DFT results

Compound	Space group	Theory	Remark	Result
KNb2O4	Pmmn	r2SCAN	the magnetic order is undecided	net spin moment 0.04 Bohr magnetons per atom
Zn(N3)2	C2	r2SCAN+rVV10	-	volume 13.5 Å³/atom
Sr<sub>3</sub>Ge<sub>2</sub>As<sub>4</sub>	C2/c, monoclinic	r2SCAN	-	formation enthalpy -0.94 eV atom⁻¹
La<sub>4</sub>PoTe<sub>5</sub>	Pmc2<sub>1</sub>, orthorhombic	r2SCAN+rVV10	-	volume 34.6 Å³/atom